Simulation summary

Formula  Symmetry  Theory  Result
ZnFe2O4  R-3m  r2SCAN+U, by a search for non-collinear orders  net magnetic moment (non-collinear calculation) 0.00 μB per formula unit
rhombohedral YAlTe$_3$ (yttrium aluminum telluride)  R3m, No. 160  r2SCAN  ε$_∞$ (r2SCAN) 8.13
orthorhombic MnGa$_2$N$_3$ (manganese gallium nitride)  Cmc2$_1$, No. 36  r2SCAN  formation energy from the elements -0.47 eV/atom
tetragonal Cu$_2$FeTiS$_4$ (copper iron titanium sulfide)  P-4m2, No. 115  r2SCAN  maximum atomic magnetic moment μ$_{max}$ 3.37 μ_B; net magnetization 0.00 T; magnitude of the spin polarization at the Fermi level 0.0 %; energy of the lowest non-ferromagnetic order relative to the ferromagnetic state -126.1 meV per magnetic atom